Q: What does LAK on r2SCAN geometries give for a Zn atom (neighbours O at 1.94, 2.00, 2.04 and 2.14 Å; H at 1.66 Å; nearest metal Ga at 2.80 Å; 1.66 Å from the defect) at interstitial H (charge 0; as H on metal; nearest metals Zn at 1.7 Å, Ga at 2.2 Å, Ga at 2.7 Å, In at 2.9 Å and Zn at 3.2 Å) in a-InGaZnO4 (cooling rate 3 K/ps) (remark: a learned potential made the glass; this form is never the stable one in HSE06)?
A: The local s spin magnetization inside the PAW sphere is -0.009 electrons, the spin-up minus spin-down p occupancy of the atom's PAW sphere is 0.013 electrons and the net spin of d character in the atom's projector augmented-wave sphere is 0.088 electrons.